DFT results

Compound	Case	Method	Remark	Binding energy E$_b$ of the hafnium 4f7/2 level with respect to the vacuum level of the surface without adsorbates (calibrated to one measured line) [eV]
bare m-HfO$_2$($\bar{1}$11) surface	surface Hf atom (bonded to 6 O, and to 2 F of the adsorbate; 0.8 Å below the adsorbate-free surface's top heavy atom) beside the adsorbed product of the step WF5* → WF4* + F* (earlier: WF6 dissociates at its bond to F), coverage 0.76 per nm²	r²SCAN ΔSCF on r²SCAN+rVV10 geometries	its lab check passed, but had no case like this; its calibration, in a metal, may not carry over; the product may have lower forms; less sure for a transition metal in a compound	22.05